WC gives La2Pd4InAl(10-10) surface (space group P-3m1) (11.7 Å thick film) (remark: doubtful) a density of states within about 0.2 eV of the Fermi level of 0.564 states/eV per atom.
DFT-HSE06 gives La3Rh2CuIn3 (space group P-62m) (remark: doubtful: it includes the strain energy of another functional's geometry) a formation energy of -0.76 eV/atom.
optPBE-vdW predicts that Mg3Y3Ag2Zn (space group P31m) has a density of states within about 0.4 eV of the Fermi level of 0.798 states/eV per atom.
BEEF-vdW gives Zr3Ir2AuAl3 (space group P-62m) a density of states within about 0.2 eV of the Fermi level of 0.322 states/eV per atom.
SCAN+rVV10 predicts that Fe3Co4Al (space group P4/mmm) has a density of states within about 0.4 eV of the Fermi level of 0.227 states/eV per atom, a spin polarisation near the Fermi level of 34.24 % and a largest spin moment on one atom of 2.995 μB.
DFT-PBEsol predicts that Cs2TlSb(100) surface (space group Imm2) (9.2 Å thick film) has a surface energy of 0.24 J/m2.
PET-OMat-S (machine-learned potential) gives Cu4MnTe4 (space group I-42m) an elastic constant C44 of 19.42 GPa, a highest zone-centre vibration of the computed cell of 197.3 cm⁻¹, a Poisson's ratio (Hill average) of 0.359, a longitudinal speed of sound in a polycrystal of 3.378 km/s, a transverse speed of sound in a polycrystal of 1.586 km/s and an elastic Debye temperature of 185.1 K.
r2SCAN+rVV10 predicts that PtSi4P4 (space group P1) (remark: doubtful: it includes the strain energy of another functional's geometry) has a formation energy of -0.30 eV/atom.
DFT-r2SCAN gives a neutral S-on-Se antisite (site 2 of 4) in Ge2SSe (space group Cm) (48-atom cell, from the pure elements) (remark: doubtful: it relaxed to a cell whose proportions differ from the given one's by over 8%) a formation energy of -0.08 eV.
MACE-MPA-0 (machine-learned potential) predicts that CuAg5ZnO8 (space group Immm) has a formation energy of -0.42 eV/atom.
DFT-HSE06 predicts that P_As in MgPd7As2Te2 (space group I4/mmm) (substitution level 1/4) has a substitution energy of -0.22 eV.
r2SCAN+D3(BJ) predicts that a 2D sheet of PdSe6I2 (space group P-1) (2 monolayers) has an electron effective mass of 2.10 m_e.
DFT-HSE06 predicts that Bi_Ni in hexagonal Ni3In (substitution level 1/18) (remark: doubtful: it includes the strain energy of another functional's geometry) has a substitution energy of 1.11 eV.
MACE-MPA-0 (machine-learned potential) predicts that CoSn(10-10) surface (space group P63/mmc) (6.7 Å thick film) has a surface energy of 1.16 J/m2.
r2SCAN+SOC gives Te substituting for S in Pd3Sn2S2 (space group I213) (1 in 8) (remark: doubtful: it includes the strain energy of another functional's geometry) a substitution energy of 0.53 eV.
DFT-PBEsol predicts that BaCoSi(100) surface (space group P4/nmm) (7.8 Å thick film) has a magnetic moment of 0.00 μB/atom.